Simulation summary

Compound  Space group  Case  Theory  Remark  Result  experiment
unsupported 8-cation-layer (110) slab cleaved from ferroelectric o-Hf₀.₅Zr₀.₅O₂ (Pca21)  -  1 NH₃ adsorbed for every 37 Å² of each face, alternately stacked Hf and Zr planes, polar direction parallel to c  one-shot HSE06 on r2SCAN+rVV10 orbitals and geometries  not checked against measurements  surface energy (mean of both faces, relative to the crystal and free NH3 at 0 K) 0.97 J/m²; energy relative to the bulk monoclinic (P21/c) phase and free NH3 at 0 K 345.4 meV per cation; energy of the crystal that it was cut from relative to the bulk monoclinic (P21/c) phase 66.7 meV per cation; energy change from the bare film (per NH3 taken up, negative if favorable) -1.429 eV  -
free-standing (110) film of 5 cation layers cut from zinc blende (F-43m) AlN  -  bare slab, Miller indices for a 4.4 × 4.4 × 4.4 Å cell  LDA on r2SCAN+rVV10 geometries  not checked against measurements  surface energy (mean of both faces) 2.60 J/m²; energy relative to the bulk wurtzite (P63mc) phase 919.2 meV per cation; energy of the crystal that it was cut from relative to the bulk wurtzite (P63mc) phase 45.3 meV per cation; magnitude of the difference between its faces' vacuum levels 0.00 eV  -
substrate-free HfO₂ film 6 cation layers thick, cut parallel to the (110) plane of the tetragonal P42/nmc crystal  -  top and bottom surfaces each with 1 H₂O added per 26 Å², Miller indices of the 3.6 × 3.6 × 5.2 Å cell  r2SCAN+rVV10  this method missed its lab check; it may have no barrier to the lower form; only metastable  surface energy (mean of both faces, relative to the crystal and free H2O at 0 K) 0.95 J/m²  -
unsupported (10-10) slab of corundum-type α-Ga₂O₃ (space group R-3c) containing 6 cation layers  -  bare slab, Miller indices for a 5.0 × 5.0 × 13.4 Å cell  PBEsol on r2SCAN+rVV10 geometries  not checked against measurements  surface energy (mean of both faces) 1.57 J/m²; energy relative to the bulk β (C2/m) phase 571.9 meV per cation; energy of the crystal that it was cut from relative to the bulk β (C2/m) phase 24.7 meV per cation; magnitude of the difference between its faces' vacuum levels 0.00 eV  -
Al3Sc  -  (332) surface, L12 structure, unreconstructed, vicinal to (111), second lowest-energy edge termination in PBEsol at midway chemical potentials, whose least coordinated atom is Sc with 7 neighbours, with 0.33 more Sc atoms per period than the crystal and its terraces would have  r2SCAN+rVV10 on rescaled PBEsol geometries  not checked against measurements  surface energy (chemical potentials midway between the pure elements' limits) 1.63 J/m²  -
a free-standing (111) film of 3 cation layers cut from cubic (Fm-3m) ZrO2  -  bare, held to its symmetry  r2SCAN on r2SCAN+rVV10 geometries  not checked against measurements; keeps its phase only while its symmetry is held  surface energy (mean of both faces) 1.04 J/m²; energy relative to the bulk monoclinic (P21/c) phase 652.4 meV per cation; magnitude of the difference between its faces' vacuum levels 0.00 eV  -
free-standing wz-GaN(0001) (bulk space group P6_3mc, thickness of 2 cation layers)  -  (2×2) cell, OH⁻(ads) on the (+) face, H⁺(ads) on the (−) face, 3 of each per 35 Å²  PBEsol on r2SCAN+rVV10 geometries  not checked against measurements  surface energy (mean of both faces, relative to the crystal and free H2O at 0 K) 0.17 J/m²; energy relative to the bulk wurtzite (P63mc) phase and free H2O at 0 K 95.2 meV per cation  -
free-standing (0001) film of 4 cation layers cut from hexagonal (P-3m1) La2O3  -  bare slab, Miller indices for a 3.9 × 3.9 × 6.1 Å cell  r2SCAN+rVV10  not checked against measurements  surface energy (mean of both faces) 0.97 J/m²; energy relative to the bulk hexagonal (P-3m1) phase 405.8 meV per cation; magnitude of the difference between its faces' vacuum levels 0.00 eV  -
Al3Ti  I4/mmm  (101) surface, outer planes as cut: Al/Al/Ti/Al at depths of 0.0/0.9/1.8/2.6 Å, axes: 3.8 × 3.8 × 8.6 Å  rev-vdW-DF2  not checked against measurements  surface energy (at mid-range chemical potentials) 1.70 J/m²; surface energy (Al-poor limit) 1.77 J/m²; surface energy (Al-rich limit) 1.64 J/m²  -
6-cation-layer rutile (P42/mnm) TiO₂(100) slab in vacuum  -  2×2 cell, with 1 × (O replaced by 2 F) on each face per 54 Å² cell  r2SCAN+rVV10  not checked against measurements  surface energy (mean of both faces, relative to the crystal and free HF and H2O at 0 K) 0.67 J/m²; energy change from the bare film (per O replaced by 2 F, taking up HF and giving off H2O, negative if favorable) -1.674 eV; magnitude of the difference between its faces' vacuum levels 0.03 eV; change in ionisation energy from the bare film (from the bulk band edge, mean of both faces) 0.18 eV  -
a free-standing (100) film of 6 cation layers cut from rutile (P42/mnm) SnO2  -  at -2% biaxial strain, bare  PBEsol on r2SCAN+rVV10 geometries  not checked against measurements  surface energy (mean of both faces, relative to the equally strained crystal) 1.23 J/m²; energy relative to the bulk rutile (P42/mnm) phase without strain 406.5 meV per cation; energy of the equally strained crystal that it was cut from relative to the bulk rutile (P42/mnm) phase without strain 32.7 meV per cation; magnitude of the difference between its faces' vacuum levels 0.00 eV  -
cobalt (Co)  P6₃/mmc  (0001) surface plane, unreconstructed surface  RPBE on rescaled PBEsol geometries  not checked against measurements  surface energy 1.87 J/m²  Co (phase not stated): mean surface energy = 2.282 J/m² (high temperature, printed temperature unit doubtful)
zirconium trialuminide (ZrAl₃)  I4/mmm  (101) surface plane, outer planes as cut: Al/Zr/Al/Zr at depths of 0.0/0.5/1.0/1.4 Å, axes: 4.0 × 4.0 × 17.3 Å  RPBE//rev-vdW-DF2  not checked against measurements  surface energy (at mid-range chemical potentials) 1.73 J/m²  -
(110)-cut slab of B1-MgO (Fm-3m) with 10 cationic layers and vacuum on both sides  -  2×2 in-plane cell, uptake of 5 HF per face per 50 Å²  PBEsol on r2SCAN+rVV10 geometries  not checked against measurements  surface energy (mean of both faces, relative to the crystal and free HF at 0 K) -1.60 J/m²; energy relative to the bulk rock salt (Fm-3m) phase and free HF at 0 K -247.0 meV per cation; energy change from the bare film (per HF taken up, negative if favorable) -2.452 eV  -
free-standing (100) film of 2 cation layers cut from body-centred tetragonal (P42/mnm) ZnO  -  bare slab, Miller indices for a 5.5 × 5.5 × 3.3 Å cell  one-shot HSE06 on r2SCAN+rVV10 orbitals and geometries  not checked against measurements  surface energy (mean of both faces) 0.60 J/m²; energy relative to the bulk wurtzite (P63mc) phase 388.4 meV per cation; energy of the crystal that it was cut from relative to the bulk wurtzite (P63mc) phase 50.7 meV per cation  -
pentatitanium trisilicide (Ti₅Si₃)  P6₃/mcm  (10-10) surface plane, outer planes as cut: Ti2/Ti2/Si2/Si2 at depths of 0.0/0.5/0.9/2.3 Å  RPBE//rev-vdW-DF2  not checked against measurements  surface energy (at mid-range chemical potentials) 2.26 J/m²  -
Ni2Si  Pnma  (100) surface, outer planes as cut: Ni/Ni/Si/Si at depths of 0.0/0.6/0.9/1.2 Å, axes: 5.0 × 3.7 × 7.0 Å  rev-vdW-DF2  not checked against measurements  surface energy 2.01 J/m²  -
nickel disilicide (NiSi₂)  -  (021) surface plane, fluorite structure, unreconstructed, terrace ending in a whole Si-Ni-Si layer, vicinal to (111), third lowest-energy edge termination in PBEsol at midway chemical potentials, whose least coordinated atom is Si with 4 neighbours, stoichiometric  LDA on rescaled PBEsol geometries  not checked against measurements  surface energy 1.77 J/m²  -
tungsten disilicide (WSi₂)  -  (1 1 -1) surface, C11b structure, unreconstructed, vicinal to (110), third lowest-energy edge termination in PBEsol at midway chemical potentials, whose least coordinated atom is W with 5 neighbours, with 1 fewer Si atom per period than the crystal and its terraces would have  RPBE on rescaled PBEsol geometries  not checked against measurements  surface energy (chemical potentials midway between the pure elements' limits) 2.69 J/m²  -
a free-standing (100) film of 8 cation layers cut from α-PbO2-type (Pbcn) GeO2  -  indexed on a 4.3 × 5.3 × 4.8 Å cell, bare  r2SCAN on r2SCAN+rVV10 geometries  not checked against measurements  surface energy (mean of both faces) 1.81 J/m²; energy relative to the bulk rutile (P42/mnm) phase 468.3 meV per cation; energy of the crystal that it was cut from relative to the bulk rutile (P42/mnm) phase 108.8 meV per cation; magnitude of the difference between its faces' vacuum levels 0.00 eV  -
nickel monosilicide (NiSi)  Pnma  (111) surface plane, outer planes as cut: Ni/Ni/Si/Ni at depths of 0.0/0.3/1.0/1.2 Å, axes: 5.2 × 3.4 × 5.6 Å  r2SCAN+rVV10//rev-vdW-DF2  not checked against measurements  surface energy (at mid-range chemical potentials) 2.37 J/m²  -